{"compound": "PbThF6", "space_group": "Pmn21", "method": "r²SCAN+rVV10", "crystal density [g/cm^3]": 7.92, "E_hull (compound itself excluded from the hull) [meV atom⁻¹]": 6, "cohesive energy of the solid [eV atom⁻¹]": 5.65}
{"compound": "tetragonal UMn2Ge2", "space_group": "I4/mmm, tetragonal", "method": "PBE", "crystal density [g/cm^3]": 9.86, "E_hull (compound itself excluded from the hull) [meV atom⁻¹]": 61, "cohesive energy of the solid [eV atom⁻¹]": 4.51, "total DOS at the Fermi energy [per eV per atom]": 1.36}
{"compound": "KNiCl3", "space_group": "P63cm", "method": "r²SCAN+U+rVV10", "crystal density [g/cm^3]": 2.91, "E_hull (compound itself excluded from the hull) [meV atom⁻¹]": -14}
{"compound": "Mn3BiSb2", "space_group": "R-3m", "method": "r2SCAN", "crystal density [g/cm^3]": 7.47, "E_hull (compound itself excluded from the hull) [meV atom⁻¹]": 30, "cohesive energy of the solid [eV atom⁻¹]": 2.98, "total DOS at the Fermi energy [per eV per atom]": 0.36}
{"compound": "triclinic Ba2Ni3F15", "space_group": "P1, triclinic", "method": "r²SCAN+U", "crystal density [g/cm^3]": 4.66, "E_hull (compound itself excluded from the hull) [meV atom⁻¹]": 51}
{"compound": "rhombohedral LaOF", "method": "r2SCAN", "crystal density [g/cm^3]": 6.04, "cohesive energy of the solid [eV atom⁻¹]": 6.71, "observed": "LaOF (CaF2 type, Fm-3m): density = 6 g/cm³ (X-ray density from lattice constants, X-ray diffraction)"}
{"compound": "trigonal Al2HfS4", "space_group": "P3m1, trigonal", "method": "r²SCAN+rVV10", "crystal density [g/cm^3]": 3.84, "E_hull (compound itself excluded from the hull) [meV atom⁻¹]": 51, "cohesive energy of the solid [eV atom⁻¹]": 5.13}
{"compound": "cubic ScTaFe2", "space_group": "Fm-3m, cubic", "method": "r²SCAN+rVV10", "crystal density [g/cm^3]": 9.96, "E_hull (compound itself excluded from the hull) [meV atom⁻¹]": 122, "cohesive energy of the solid [eV atom⁻¹]": 5.60, "total DOS at the Fermi energy [per eV per atom]": 0.10}
{"compound": "YTa2Si2", "space_group": "P4/mbm", "method": "PBE", "crystal density [g/cm^3]": 9.21, "E_hull (compound itself excluded from the hull) [meV atom⁻¹]": 74, "cohesive energy of the solid [eV atom⁻¹]": 6.53, "total DOS at the Fermi energy [per eV per atom]": 0.60}
{"compound": "monoclinic MnV2S4", "space_group": "C2/m, monoclinic", "method": "r2SCAN", "crystal density [g/cm^3]": 3.90, "E_hull (compound itself excluded from the hull) [meV atom⁻¹]": 0, "cohesive energy of the solid [eV atom⁻¹]": 4.69}
{"compound": "triclinic C3HS5Cl", "space_group": "P1, triclinic", "method": "r²SCAN+D4", "crystal density [g/cm^3]": 2.09, "E_hull (compound itself excluded from the hull) [meV atom⁻¹]": 250}
{"compound": "orthorhombic KMnO2", "space_group": "Pna21, orthorhombic", "method": "r²SCAN+U", "crystal density [g/cm^3]": 3.44}
{"compound": "EuNbB4", "space_group": "Cmmm", "method": "r2SCAN", "crystal density [g/cm^3]": 7.01, "E_hull (compound itself excluded from the hull) [meV atom⁻¹]": 152, "cohesive energy of the solid [eV atom⁻¹]": 6.03, "total DOS at the Fermi energy [per eV per atom]": 0.61}
{"compound": "monoclinic Mn2O3", "space_group": "C2/m, monoclinic", "method": "r²SCAN+U", "crystal density [g/cm^3]": 4.80, "E_hull (compound itself excluded from the hull) [meV atom⁻¹]": 81, "observed": "Mn2O3 (bixbyite, Tl2O3 type, Ia-3): density = 5.032 g/cm³ (298 K, X-ray density)"}
{"compound": "orthorhombic KCuMnF7", "space_group": "Imma, orthorhombic", "method": "r²SCAN+U", "crystal density [g/cm^3]": 3.43, "E_hull (compound itself excluded from the hull) [meV atom⁻¹]": 15}
{"compound": "orthorhombic MnO(OH)", "space_group": "Cmc21, orthorhombic", "method": "r²SCAN+U", "crystal density [g/cm^3]": 3.92, "E_hull (compound itself excluded from the hull) [meV atom⁻¹]": 32, "observed": "MnO(OH) (manganite, P21/c): density = 4.33 g/cm³ (from specific gravity)"}
{"compound": "rhombohedral TlSbTe2", "space_group": "R-3m, rhombohedral", "method": "r2SCAN", "crystal density [g/cm^3]": 7.05, "E_hull (compound itself excluded from the hull) [meV atom⁻¹]": -24, "cohesive energy of the solid [eV atom⁻¹]": 2.54, "observed": "density = 7.34 g/cm³ (X-ray density)"}
{"compound": "triclinic ClF3", "space_group": "P-1, triclinic", "method": "r²SCAN+rVV10", "crystal density [g/cm^3]": 2.71, "E_hull (compound itself excluded from the hull) [meV atom⁻¹]": 10, "cohesive energy of the solid [eV atom⁻¹]": 1.72, "observed": "ClF3 (solid, Pnma): density = 2.53 g/cm³ (153 K)"}
{"compound": "rhombohedral NaCrTe2", "space_group": "R-3m, rhombohedral", "method": "r2SCAN", "crystal density [g/cm^3]": 5.19, "E_hull (compound itself excluded from the hull) [meV atom⁻¹]": 12, "cohesive energy of the solid [eV atom⁻¹]": 3.03}
{"compound": "LaFe2Si2", "space_group": "I4/mmm", "method": "r2SCAN", "crystal density [g/cm^3]": 5.94, "cohesive energy of the solid [eV atom⁻¹]": 5.00, "total DOS at the Fermi energy [per eV per atom]": 0.533}
{"compound": "Sr2ZnF6", "space_group": "I4/mmm", "method": "r2SCAN", "crystal density [g/cm^3]": 4.80, "E_hull (compound itself excluded from the hull) [meV atom⁻¹]": 74, "cohesive energy of the solid [eV atom⁻¹]": 4.76}
{"compound": "orthorhombic CuNi2O3", "space_group": "Cmcm, orthorhombic", "method": "r²SCAN+U", "crystal density [g/cm^3]": 6.70, "E_hull (compound itself excluded from the hull) [meV atom⁻¹]": 36}
{"compound": "orthorhombic La2InSn2", "space_group": "Pbam, orthorhombic", "method": "r2SCAN", "crystal density [g/cm^3]": 6.77, "E_hull (compound itself excluded from the hull) [meV atom⁻¹]": 59, "cohesive energy of the solid [eV atom⁻¹]": 4.12, "total DOS at the Fermi energy [per eV per atom]": 0.45}
{"compound": "FeNi3C", "space_group": "Pm-3m", "method": "r2SCAN", "crystal density [g/cm^3]": 7.76, "cohesive energy of the solid [eV atom⁻¹]": 5.06, "total DOS at the Fermi energy [per eV per atom]": 0.812}